According to DFT-PBEsol, BaInAs (space group Pnma) has a volume of 30.9 Å³ per atom.
According to EAM (force field), Ni8Zr5Ti3 (space group I4/mmm, No. 139) (remark: doubtful) has an energy of mixing from NiTi and NiZr in the I4/mmm structure of -42.21 meV/atom.
At the r2SCAN+SOC level, the neutral tungsten vacancy (site 1 of 4) in Ta2W4Mo (space group Cm, No. 8) (28-atom cell, chemical potentials of the pure elements) (remark: doubtful: it includes the strain energy of another functional's geometry) shows a formation energy of 4.37 eV.
According to DFT-HSE06, the (110) surface of Nb5Pd4Au (space group P4/mmm) (3.9 Å film) has a work function of 4.09 eV.
At the DFT-r2SCAN level, Au substituting for Mg in MgLaNO (space group Pmc21) (1 in 8) shows a net spin moment of the cell of 0.998 μB and a largest spin moment on one atom of 0.146 μB.
According to DFT-r2SCAN, the (100) surface of Zr2AuAg (space group I4/mmm) (4.2 Å film) has a work function of 3.63 eV.
According to DFT-r2SCAN, InGaAl2Sb4 (space group P-42m, No. 111) has a lattice constant a of 7.849 Å and a lattice constant c of 3.171 Å.
According to SOGGA, chromium-site iron in Ti2CrAg (space group P4/mmm, No. 123) (with 25% iron) has a density of states within about 0.4 eV of the Fermi level of 0.978 states/eV per atom.
At the PBEsol+DMFT level, the RuIrCuAl(110) surface (space group P4mm, No. 99) (10.1 Å thick layer) shows a computed band gap of 0.00 eV.
At the DFT-PBEsol level, a neutral selenium-on-mercury antisite in Cd3HgSe2Te2 (space group Amm2, No. 38) (32-atom cell, chemical potentials of the pure elements) shows a formation energy of 1.50 eV.
According to DFT-r2SCAN, the BaIr2PdGa4(11-20) surface (space group R-3m, No. 166) (4.3 Å thick layer) has a work function of 3.42 eV.
At the DFT-HSE06 level, the neutral selenium vacancy (site 2 of 3) in Pb7Se6Te (space group R-3m, No. 166) (42-atom cell, chemical potentials of the pure elements) shows a formation energy of 2.47 eV.
At the vdW-DF2 level, Pt2S2SeTe (space group Cm, No. 8) shows a density of states within about 0.4 eV of the Fermi level of 0.215 states/eV per atom.
According to vdW-DF-C09, Pd3AuP8 (space group R-3, No. 148) (remark: doubtful: it includes the strain energy of another functional's geometry) has a formation energy of -0.28 eV per atom.
At the PET-OMat-S+D3(BJ) (machine-learned potential) level, a neutral Sb vacancy (site 1 of 2) in MgSb4Te7 (space group P-3m1) (48-atom cell, from the pure elements) shows a formation energy of 1.36 eV.
At the DFT-PBEsol level, the neutral fluorine vacancy in BaO2F (space group R3m, No. 160) (periodic cell with 32 atoms) shows a density of states within about 0.4 eV of the Fermi level of 0.740 states/eV per atom.
At the DFT-r2SCAN level, Cu substituting for Mg in MgY2Rh (space group P4/mmm) (1 in 8) shows a substitution energy of 0.24 eV.
At the DFT-PBEsol level, a neutral copper-on-silver antisite (site 2 of 4) in Ag7Cu2 (space group C2/m, No. 12) (supercell size: 27 atoms, chemical potential limit: Cu-rich) shows a formation energy of 0.29 eV.
At the DFT (LDA) level, titanium-site cadmium in Ti2AlC MAX phase (space group P6_3/mmc, No. 194) (1 in every 16 substituted) shows a density of states within about 0.4 eV of the Fermi level of 0.483 states/eV per atom.
According to DFT-PBEsol, Zr5Ti3Cd4Au4 (space group Pm, No. 6) has a formation energy of -0.29 eV per atom.
According to optB88-vdW, SrIrCuZn (space group R3m, No. 160) has a computed band gap of 0.00 eV.
According to DFT-PBEsol, a neutral W vacancy (next to 2 Mo, 1 Nb and 5 W) in NbW5Mo2 (space group C2/m) (24-atom cell) has a density of states within about 0.4 eV of the Fermi level of 0.595 states/eV per atom.
At the BEEF-vdW level, a (110)-oriented film of MgAgBi (approx. thickness 12 Å, Hg instead of the outermost Ag) shows a work function of 4.33 eV.
At the DFT (LDA) level, the TiAu2Al(110) surface (space group Fm-3m, No. 225) (11.3 Å thick layer) shows a density of states within about 0.2 eV of the Fermi level of 0.812 states/eV per atom.